Calculated properties

Compound & Space group & System & measured & Theory & Remark & Result \\
\hline
Ni$_{3}$Co$_{2}$Si$_{10}$ & I4/mmm & - & - & rVV10 & - & electronic density of states near the Fermi level (within about 0.4 eV) 0.184 states/eV per atom \\
ordered Mg$_{0.2}$Zn$_{0.8}$Se$_{0.2}$Te$_{0.5}$S$_{0.3}$ & Pm & - & - & DFT-r2SCAN & - & E$_{f}$ -0.81 eV per atom \\
Y2Sn3Sb & I41/amd & Ge substituting for Sn (12-fold site), 1 in 12 & - & DFT-HSE06 & - & electronic density of states near the Fermi level (within about 0.4 eV) 0.298 states/eV per atom \\
Zr$_{3}$C$_{2}$N & P$\bar{3}$m1 & - & - & DFT-PBEsol & without LO-TO splitting & highest phonon wavenumber at q = 0 (without LO–TO splitting) 628 1/cm \\
Ni$_{4}$CaSb$_{2}$ & P4$_{2}$/mnm & - & - & MACE-MPA-0 (machine-learned potential) & - & lowest optical-branch frequency at the BZ center (negative for an imaginary mode) 59.75 1/cm \\
Zr$_{2}$HfS$_{3}$Se$_{3}$ & Cm & - & - & r²SCAN+D3(BJ) & - & hole effective mass m$_{h}$* harmonically averaged over directions 0.347 m_e \\
ordered Ba$_{0.25}$Ca$_{0.75}$Al$_{2}$ & Cm & Sn on the Al site (site 2 of 4), 1 out of 24 & - & DFT-HSE06 & - & ΔE$_{sub}$ -0.25 eV \\
AlGa$_{2}$N$_{3}$ & P31m & In on the Ga site (site 1 of 2), 1 out of 12 & - & DFT-r2SCAN & - & cell length a 5.499 Å; c lattice constant 5.158 Å; average distance from the impurity site to the 4 nearest atoms 2.105 Å; atomic volume change ΔΩ/Ω$_{0}$ 1.886 % \\
AlAgYCa & F$\bar{4}$3m & neutral Al-on-Ag antisite, supercell size: 32 atoms & - & r²SCAN-L & - & electronic density of states near the Fermi level (within about 0.4 eV) 0.522 states/eV per atom \\
2H-TaS2 & P63/mmc & Mo substituting for Ta, 1 in 8 & - & rev-vdW-DF2 & doubtful: the cells may differ in a second way, such as a distortion that only some of them made, so their differences needn't come from the stated change & electronic density of states near the Fermi level (within about 0.4 eV) 0.596 states/eV per atom \\
B11 AuTi & P4/nmm & Sc on the Au site, 1 out of 16 & - & HISS & - & electronic density of states near the Fermi level (within about 0.4 eV) 0.358 states/eV per atom \\
AlLaTe$_{2}$ & Pm & P on the Te site (next to 1 Al), 1 out of 12 & - & vdW-DF-C09 & doubtful: it includes the strain energy of another functional's geometry & ΔE$_{sub}$ 0.70 eV \\
AlPd$_{2}$ & Pnma & Zn on the Al site, 1 out of 8 & - & MACE-MPA-0 (machine-learned potential) & - & ΔE$_{sub}$ 1.07 eV \\
Cr3Si-type Nb$_{3}$Si & - & Pt on the Si site, 1 out of 8 & - & DFT-r2SCAN & - & cell length a 5.109 Å; average distance from the impurity site to the 12 nearest atoms 2.896 Å; atomic volume change ΔΩ/Ω$_{0}$ 0.612 % \\
Ni$_{5}$Pt$_{3}$ & P4/mmm & (110) face, 7.5 Å thick film & - & MEAM (force field) & - & surface energy σ 1.97 J/m² \\
VNa$_{3}$Br$_{6}$ & C2 & - & - & DFT-HSE06 & - & highest spin moment of any atom 1.939 μB \\
AgAu$_{5}$ & P4/mmm & neutral Au vacancy (site 3 of 3), supercell of 24 atoms, under silver-rich conditions & - & r²SCAN+SOC & doubtful: it includes the strain energy of another functional's geometry & ΔE$_{f}$ 0.66 eV \\
ordered Sn$_{0.5}$Ge$_{0.5}$Te$_{2}$ & I$\bar{4}$ & - & - & PET-MAD-S 1.6+D3(BJ) (machine-learned potential) & - & C$_{44}$ 19.76 GPa; Γ-point frequency of the computational cell's topmost phonon branch 232.8 1/cm; ν$_{H}$ 0.246; longitudinal sound velocity v$_{l}$ (polycrystalline) 2.508 km s⁻¹; polycrystalline transverse sound velocity 1.457 km s⁻¹; elastic-constant Debye temperature T$_{D}$ 147.1 K \\
Nb$_{2}$SrBa$_{3}$O$_{9}$ & P$\bar{3}$m1 & Cl on the O site (6-fold site), 1 out of 18 & - & optB88-vdW & doubtful: it includes the strain energy of another functional's geometry & ΔE$_{sub}$ 3.19 eV \\
NbLiO$_{3}$ & Pm & F on the O site (2-fold site), 1 out of 18 & undoped NbLiO3 (R3c): optical gap = 3.9 eV (single crystal) & N12 & - & calculated largest E$_{g}$ near the Fermi energy 2.034 eV; calculated highest occupied to lowest unoccupied eigenvalue gap 0.000 eV \\
SrGe2 & R-3m & - & - & DFT-r2SCAN & - & E$_{f}$ -0.56 eV per atom \\
HfTaPt2Si2 & Pmn21 & - & - & PET-OMAD-S (machine-learned potential) & - & polycrystalline transverse sound velocity 2.428 km s⁻¹; elastic-constant Debye temperature T$_{D}$ 325.9 K \\
InAl$_{4}$AgSe$_{8}$ & P$\bar{4}$2m & - & - & DFT-PBEsol & - & polycrystalline transverse sound velocity 1.961 km s⁻¹; elastic-constant Debye temperature T$_{D}$ 223.5 K \\
PbGeTeO$_{6}$ & P312 & - & - & N12 & doubtful: it includes the strain energy of another functional's geometry & E$_{f}$ -1.37 eV per atom \\
PtK$_{2}$IBr$_{3}$ & Amm2 & - & - & DFT-PBEsol & - & cell volume per atom 34.8 Å^3/atom \\
wurtzite ZnO & - & Se on the Zn site, 1 out of 18 & - & DFT-HSE06 & - & cell length a 3.263 Å; c lattice constant 5.309 Å; average distance from the impurity site to the 4 nearest atoms 2.238 Å; atomic volume change ΔΩ/Ω$_{0}$ 2.521 % \\
V$_{7}$Ge & I4/mmm & (100) face, 10.5 Å thick film & - & DFT-r2SCAN & - & surface energy σ 2.53 J/m² \\
TiSn3S3Se5 & Pm & - & - & r²SCAN-L & - & electron effective mass m* 0.74 m_e \\
GaCu$_{4}$Pt & P$\bar{3}$m1 & (11$\bar{2}$0) face, 8.3 Å thick film & - & SG4 & - & work function Φ 4.78 eV \\
Pt$_{3}$SeS$_{5}$ & Cm & nanosheet, 1 layer thick & - & HSE06+D3 & doubtful & E$_{vac}$ − E$_{CBM}$ 4.11 eV \\
NbFr$_{2}$Br$_{6}$ & Fm$\bar{3}$m & - & - & optB86b-vdW & doubtful: it includes the strain energy of another functional's geometry & E$_{f}$ -1.62 eV per atom \\
Sc10In3Te3 & P-62m & Al substituting for In, 1 in 6 & - & PET-MAD-S 1.6 (machine-learned potential) & - & ΔE$_{sub}$ 0.13 eV \\